Computed values

Crystal; Space group; Method; Result
CuHfInSe₃; P2₁/m; r²SCAN; "lattice parameter a 8.739 angstrom; b 3.835 angstrom; length of lattice vector c 9.317 angstrom; crystallographic density Dx 6.751 g/cm³; average nearest-neighbor distance 2.645 angstrom; conventional unit-cell parameter β 110.7 °"
CeSn; P6₃/mmc; r²SCAN; "lattice parameter a 4.412 angstrom; length of lattice vector c 7.899 angstrom; crystallographic density Dx 6.455 g/cm³; average nearest-neighbor distance 3.223 angstrom; minimum distance between any two atoms 3.223 angstrom"